Simulation summary

At the harmonic transition-state theory on rev-vdW-DF2 level, the dissociation of adsorbed NH2N into adsorbed NHN and H on Mo(110) (remark: this method missed its lab check on barriers) shows a log10(k_f/s⁻¹) at 200 °C of 3.9, a log10(k_f/s⁻¹) at 300 °C of 5.6, a log10(k_f/s⁻¹) at 400 °C of 6.7 and a log10 of the site-normalized backward rate constant in s⁻¹ at unit coverages, 300 °C of -1.4.
At the harmonic transition-state theory on RPBE//rev-vdW-DF2 level, the reaction CH3CH(CH3)O* → CH3C(CH3)O* + H* on Ir(111) shows a log10(k_f/s⁻¹) at 200 °C of 12.5, a log10(k_f/s⁻¹) at 300 °C of 12.6, a log10(k_f/s⁻¹) at 400 °C of 12.7 and a log10 of the site-normalized backward rate constant in s⁻¹ at unit coverages, 300 °C of 11.8.
According to harmonic transition-state theory on rev-vdW-DF2, the surface reaction RuCl2(CO)3* + H* ⟶ RuCl(CO)3* + HCl* on the Ru(0001) slab (remark: this method missed its lab check on barriers; only an estimate, as no saddle converged) has a common logarithm of the rate constant of the forward reaction in s⁻¹ per site, at 200 °C and unit coverages of -5.7, a common logarithm of the rate constant of the forward reaction in s⁻¹ per site, at 300 °C and unit coverages of -2.4, a common logarithm of the rate constant of the forward reaction in s⁻¹ per site, at 400 °C and unit coverages of -0.1 and a log10 of the site-normalized backward rate constant in s⁻¹ at unit coverages, 300 °C of 7.2.
At the harmonic transition-state theory on RPBE//rev-vdW-DF2 level, the reaction Ta(N(CH3)2)(NH3)* → Ta(N(CH3)2)(NH2)* + H* on N-terminated ε-TaN(10-11) shows a log10(k_f/s⁻¹) at 200 °C of 3.3, a log10(k_f/s⁻¹) at 300 °C of 4.9, a log10(k_f/s⁻¹) at 400 °C of 6.0 and a log10 of the site-normalized backward rate constant in s⁻¹ at unit coverages, 300 °C of -4.2.